Computed values

## tetragonal RuSr2S4 [No. 139], at 4 GPa
revTPSS results
near-Fermi-level density of states (DOS, window half-width ≈ 0.2 eV): 0.639 states/eV per atom

## trigonal Al3Hg2 [No. 164]
r2SCAN+D3(BJ)+SOC results
near-Fermi-level density of states (DOS, window half-width ≈ 0.2 eV): 0.334 states/eV per atom

## orthorhombic BiNiZr [No. 63]
rev-vdW-DF2 results
near-Fermi-level density of states (DOS, window half-width ≈ 0.2 eV): 0.637 states/eV per atom

## orthorhombic Pd3PtNb2 [No. 25], biaxially strained by +1.5% in the (100) plane
LAK results
near-Fermi-level density of states (DOS, window half-width ≈ 0.2 eV): 0.586 states/eV per atom

## hexagonal Al6MnGe2 [No. 189]
WC results
near-Fermi-level density of states (DOS, window half-width ≈ 0.2 eV): 0.390 states/eV per atom

## trigonal Pb2Au2ScY [No. 156]
MS-PBEl results
remark: doubtful: the average over energy may be far from the value at the Fermi level itself, and can even change the other way
near-Fermi-level density of states (DOS, window half-width ≈ 0.2 eV): 0.225 states/eV per atom

## tetragonal WY2 [No. 139], at 8 GPa
HSE03 results
near-Fermi-level density of states (DOS, window half-width ≈ 0.2 eV): 1.243 states/eV per atom
mean Fermi velocity ⟨v_F⟩: 3.527 10⁵ m/s

## PtPd2Al [P4/mmm]
r2SCAN results
near-Fermi-level density of states (DOS, window half-width ≈ 0.2 eV): 0.756 states/eV per atom
mean Fermi velocity ⟨v_F⟩: 3.825 10⁵ m/s
G_Hill: 69.96 GPa
Hill Young's modulus E_H: 188.4 GPa
elastic tensor component C11: 257.7 GPa
elastic tensor component C12: 178.1 GPa

## hexagonal Ga3CoSc3Ge2 [No. 189], -1.5% uniaxial strain parallel to [1-100]
MS-B86bl results
near-Fermi-level density of states (DOS, window half-width ≈ 0.2 eV): 0.291 states/eV per atom

## MgNi4Zn3 [P4/mmm], on the lattice of MgPd4Zn3
PBEsol results
near-Fermi-level density of states (DOS, window half-width ≈ 0.2 eV): 0.380 states/eV per atom
G_Hill: 36.06 GPa
Hill Young's modulus E_H: 89.59 GPa
elastic tensor component C11: 103.6 GPa
elastic tensor component C12: 20.02 GPa
elastic tensor component C13: 49.35 GPa

## tetragonal ZnCu2CrN [No. 123], biaxially strained by -4.5% in the (001) plane
PBEsol results
near-Fermi-level density of states (DOS, window half-width ≈ 0.2 eV): 0.515 states/eV per atom
spin polarization near the Fermi level: 41.46 %
largest single-site spin moment (m_max): 1.243 μB
magnetocrystalline anisotropy per atom (positive favours an easy axis over an easy plane): -0.015 meV atom⁻¹
magneto-crystalline anisotropy energy (MAE) per volume (positive values favour an easy axis): -0.228 MJ/m³
orbital moment m_orb of the most strongly magnetic element: -0.009 μB

## monoclinic Pt5Ge [No. 12]
r2SCAN results
near-Fermi-level density of states (DOS, window half-width ≈ 0.2 eV): 0.632 states/eV per atom

## tetragonal CoW8 [No. 139], lattice parameters set to V8Co values
r2SCAN results
near-Fermi-level density of states (DOS, window half-width ≈ 0.2 eV): 0.604 states/eV per atom
spin polarization near the Fermi level: 10.39 %
largest single-site spin moment (m_max): 1.589 μB

## rhombohedral Pt3Sc2Mg2 [No. 166], biaxially strained by +1.5% in the (0001) plane
TPSS results
near-Fermi-level density of states (DOS, window half-width ≈ 0.2 eV): 0.559 states/eV per atom

## hexagonal Bi2GaTi3Zr3 [No. 189], biaxially strained by +0.8% in the (0001) plane
vdW-DF3-opt2 results
near-Fermi-level density of states (DOS, window half-width ≈ 0.2 eV): 0.384 states/eV per atom

## AgHg5Cu [I4mm]
r2SCAN results
near-Fermi-level density of states (DOS, window half-width ≈ 0.2 eV): 0.319 states/eV per atom

## rhombohedral Ag6Pt [No. 166], at 10 GPa
LDA results
near-Fermi-level density of states (DOS, window half-width ≈ 0.2 eV): 0.265 states/eV per atom

## cubic CoCr3 [No. 223]
HSE06 results
near-Fermi-level density of states (DOS, window half-width ≈ 0.2 eV): 0.409 states/eV per atom
spin polarization near the Fermi level: 43.73 %
largest single-site spin moment (m_max): 1.918 μB

## tetragonal Ru3Nb [No. 139], -3.6% uniaxial strain parallel to [001]
HSE06 results
near-Fermi-level density of states (DOS, window half-width ≈ 0.2 eV): 0.719 states/eV per atom
mean Fermi velocity ⟨v_F⟩: 6.302 10⁵ m/s

## Ni2Lu Laves phase [No. 227]
PBEsol+SOC results
near-Fermi-level density of states (DOS, window half-width ≈ 0.2 eV): 0.616 states/eV per atom

## tetragonal ZnMgCaSi2 [No. 119]
HISS results
near-Fermi-level density of states (DOS, window half-width ≈ 0.2 eV): 0.147 states/eV per atom
G_Hill: 42.10 GPa
Hill Young's modulus E_H: 104.1 GPa
elastic tensor component C11: 130.5 GPa
elastic tensor component C12: 27.51 GPa
elastic tensor component C13: 31.56 GPa

## Ti2Nb2MoNi [P4mm], +3% biaxial strain in the (110) plane
PBEsol results
near-Fermi-level density of states (DOS, window half-width ≈ 0.2 eV): 1.020 states/eV per atom
E_strain: 13.48 meV atom⁻¹
direction-averaged in-plane stress σ_ip (positive for tension): 4.581 GPa

## monoclinic CuNi3Co4 [No. 10], +2% uniaxial strain parallel to [010]
optPBE-vdW results
near-Fermi-level density of states (DOS, window half-width ≈ 0.2 eV): 1.108 states/eV per atom
spin polarization near the Fermi level: -71.36 %
largest single-site spin moment (m_max): 1.662 μB

## hexagonal Ti2SC [No. 194]
r2SCAN results
near-Fermi-level density of states (DOS, window half-width ≈ 0.2 eV): 0.262 states/eV per atom

## monoclinic AgCo [No. 11]
PBEsol+SOC results
near-Fermi-level density of states (DOS, window half-width ≈ 0.2 eV): 0.970 states/eV per atom
largest single-site spin moment (m_max): 1.712 μB
maximum magnitude of the site-projected orbital moment: 0.125 μB

## tetragonal FeCaC [No. 129]
TPSS results
near-Fermi-level density of states (DOS, window half-width ≈ 0.2 eV): 0.587 states/eV per atom

## InNbPt2 [P4/mmm]
HSE06 results
near-Fermi-level density of states (DOS, window half-width ≈ 0.2 eV): 0.537 states/eV per atom

## monoclinic AlLiCu4 [No. 12]
HSE06 results
near-Fermi-level density of states (DOS, window half-width ≈ 0.2 eV): 0.242 states/eV per atom

## rhombohedral Co3NiGe3Si [No. 146], biaxially strained by -2.4% in the (10-10) plane
optPBE-vdW results
near-Fermi-level density of states (DOS, window half-width ≈ 0.2 eV): 0.414 states/eV per atom

## rhombohedral Sn2GeTe6 [No. 148]
vdW-DF-C09 results
remark: doubtful
near-Fermi-level density of states (DOS, window half-width ≈ 0.2 eV): 0.533 states/eV per atom

## tetragonal NiPdPt2Co2 [No. 99], biaxially strained by +0.75% in the (001) plane
PBEsol+SOC results
near-Fermi-level density of states (DOS, window half-width ≈ 0.2 eV): 1.172 states/eV per atom
largest single-site spin moment (m_max): 1.883 μB
maximum magnitude of the site-projected orbital moment: 0.094 μB

## rhombohedral BiLuO2 [No. 166], +1.5% uniaxial strain parallel to [0001]
revTPSS results
near-Fermi-level density of states (DOS, window half-width ≈ 0.2 eV): 0.134 states/eV per atom